Computed values

compound & space group & system & theory & d$_{min}$(Ti–Ga), q = +2 [angstrom] & d$_{min}$(Ti–Ga), q = +1 [angstrom] \\
\hline
tetragonal ordered Ga$_{0.5}$Al$_{0.5}$Sb & P$\bar{4}$m2 & Ti$_{i}$, an ordered alloy & DD-RSH-CAM & 2.79 & 2.73 \\